Computed values

compound; space group; case; method; VBM depth below vacuum [eV]
Ca2O3Sr; P-3m1; (10-12) slab; r2SCAN; 4.01